Calculated properties

Measurements on Ba3As2 (phase not stated) find a density of 4.1 g/cm³ (288 K). Within r2SCAN+rVV10, trigonal barium arsenide (Ba3As2) (P-3m1, No. 164) is found to have a shear modulus of 15.3 GPa, a Young's modulus of 39.8 GPa, a Poisson ratio of 0.30, a density of 4.98 g/cm³, a hydrostatic bulk modulus of 33.1 GPa and a universal anisotropy index of 0.82.
tetragonal BaMg9Zn2 (I41/amd, No. 141) was studied in r2SCAN, where its resistivity times mean free path along worst axis equals 34.9 ×10⁻¹⁶ Ω m².
tetragonal Ca2CuScO3Se (P4/nmm, No. 129) was studied in r2SCAN shifted to the HSE06 gap, where its refractive index at long wavelengths equals 2.24, its electronic permittivity equals 5.03, its refractive index at 589 nm equals 2.36, its birefringence at long wavelengths equals 0.005, its birefringence at 589 nm equals 0.028 and its onset of direct absorption at 1 per μm equals 2.65 eV.
tetragonal Co2CrGe (P4/mmm, No. 123) was studied in r2SCAN, where its volume equals 11.6 Å³ per atom.
Pd2AlBi (P4/mmm) was studied in r2SCAN, where its volume equals 17.9 Å³ per atom.
hexagonal Mg8ZnN6 (P63/mcm, No. 193) was studied in r2SCAN shifted to the HSE06 gap, where its calculated onset above band gap equals 0.04 eV, its onset of direct absorption at 10 per μm equals 3.62 eV, its direct absorption at 589 nm equals 0.00 per μm and its efficiency of an ideal solar cell 0.5 μm thick by direct absorption equals 16.9 %.
cubic YZnF6 (Fm-3m, No. 225) was studied in r2SCAN, where its formation energy equals -3.07 eV per atom.
Within r2SCAN, rhombohedral PbHg2TeO6 (R-3, No. 148) is found to have a formation energy of -0.85 eV per atom.